Calculated properties

crystal	symmetry	case	theory	remark	result	lab value
tetragonal FeIrRbSc₄Te₂	P4/mmm, #123	-	r2SCAN	-	modulus of rigidity (G) 22 GPa; modulus of elasticity in tension 56 GPa	-
Sn2GeO6	P21/c	-	HSE06	-	theoretical direct gap Eg^dir 3.27 eV; theoretical band gap including spin-orbit coupling 3.27 eV	-
cubic As₈Zr₇ (100) surface	Fm3̄m, #225	-	r2SCAN	-	surface energy σ 0.72 J/m2	-
sulvanite-type copper vanadium telluride	-	start: r²SCAN	G₀W₀@r2SCAN	-	G0W0-corrected r2SCAN minimum direct band gap 1.44 eV; r2SCAN-based G0W0 direct–fundamental gap difference 0.27 eV	-
cubic Ag₇Cl₄₈Cs₁₆In₈Rh	Fm3̄m, #225	-	HSEsol	the magnetic order is undecided	magnetic moment 0.03 μB per atom	-
trigonal Hf₆N₇ (0001) surface	P3̄m1, #164	slab: large	r2SCAN	-	F adsorption energy (r2SCAN) -1.22 eV	-
tetragonal trimagnesium diphosphide	P4₂/nmc, #137	-	r2SCAN	-	magnetic moment 0.00 μB per atom	-
cubic FNa₃Te	Pm3̄m, #221	-	r2SCAN+rVV10	-	modulus of rigidity (G) 25 GPa; modulus of elasticity in tension 60 GPa	-
Mg6Ni16As7	Fm-3m	-	r2SCAN	-	ΔEf -0.34 eV atom⁻¹	-
tetragonal InLiMg₂O₄	I4/mmm, #139	-	r2SCAN+rVV10	-	modulus of rigidity (G) 105 GPa; modulus of elasticity in tension 256 GPa	-
HfTaMoC3	Cmcm	-	r2SCAN	-	magnetic moment 0.00 μB per atom	-
rhombohedral magnesium gallium sulfide	R3̄m, #166	-	HSE06+D3	-	theoretical bandgap energy 2.41 eV	-
tetragonal La₇Pt₄Sn₂	I4cm, #108	-	r2SCAN	-	crystal density 8.89 g/cm³; cohesive energy per atom 5.42 eV atom⁻¹; N(EF) 0.735 per eV per atom	-
rhombohedral Ag₃SeTaTe₃	R3m, #160	-	r2SCAN	-	magnetic moment 0.00 μB per atom	-
orthorhombic Al₆GeZr₃ (130) surface	Cmmm, #65	-	r2SCAN	-	surface energy σ 1.49 J/m2	-
trigonal Ba₃SbTe (0001) surface	P3m1, #156	-	r2SCAN+rVV10	-	surface energy σ 0.25 J/m2	-
LiCd2AlTe4	I-42m	-	r2SCAN+rVV10	-	bulk modulus B 36 GPa	-
Mg29Zn8Sc2O40	Pmm2	-	r2SCAN	-	magnetic moment 0.00 μB per atom	-
NbS3-HP	P21/m	-	r2SCAN+rVV10	-	crystal density 4.16 g/cm³; cohesive energy per atom 4.97 eV atom⁻¹; N(EF) 0.114 per eV per atom	NbS3 (distorted ZrSe3 type, P-1): density = 4.143 g/cm³
orthorhombic CuHgITe	Pna2₁, #33	-	r2SCAN+rVV10	-	modulus of rigidity (G) 11 GPa; modulus of elasticity in tension 30 GPa	-
triclinic zinc hexathiohypodiphosphate (001) surface	P1̄, #2	-	r2SCAN	-	surface energy σ 0.03 J/m2	-
monoclinic CaN₁₀Nb₄Ti₂	Cm, #8	-	r2SCAN	-	frequency shift per unit pressure of the highest Gamma-point phonon 3.56 cm⁻¹ per GPa; mode Grüneisen parameter of the highest-frequency zone-center phonon 0.76; pressure-induced shift rate of the highest-frequency Raman peak 3.56 cm⁻¹ per GPa; B (hydrostatic compression) 184 GPa; maximum zone-center phonon frequency without the nonanalytic correction 858 cm^-1	-
rhombohedral N₂Ta₃	R3̄c, #167	-	r2SCAN	-	magnetic moment 0.00 μB per atom	-
orthorhombic Cl₆MgZn₂ (001) surface	Pmmn, #59	-	r2SCAN+rVV10	-	surface energy σ 0.10 J/m2	-
cubic BiSn₆Te₈Tl	Fm3̄m, #225	-	r2SCAN+rVV10	-	volume 32.4 Å³/atom	-
Pd2Bi	P63/mmc	(0001) surface	r2SCAN+rVV10	-	surface energy σ 0.96 J/m2	-
scandium orthoaluminate perovskite	-	-	r2SCAN+rVV10	-	magnetic moment 0.00 μB per atom	-
tetragonal Co₃Ga₄La (111) surface	P4/mmm, #123	-	r2SCAN	-	work function 3.81 eV	-
GeAs2O7	R-3c	-	r2SCAN+rVV10	-	bulk modulus B 75 GPa	-
monoclinic Ag₃Al₅S₉ (131̄) surface	C2, #5	-	r2SCAN+rVV10	-	surface energy σ 0.66 J/m2	-
tetragonal Al₂CaNa₂O₁₂P₂Si	I4₁/acd, #142	-	r2SCAN	-	ΔEf -2.89 eV atom⁻¹	-
cubic Rh₄SbSc₃Te₃Zr (100) surface	P4̄3m, #215	-	r2SCAN	may be polar	surface energy σ 1.37 J/m2	-